{"compound": "YIn2GaN4", "space_group": "Cm", "method": "GGA-PBE", "mean distance from the Y site to its 4 nearest neighbours [Å]": 2.225}
{"compound": "YGaAl2N4", "space_group": "Cm", "method": "GGA-PBEsol", "mean distance from the Y site to its 4 nearest neighbours [Å]": 2.161}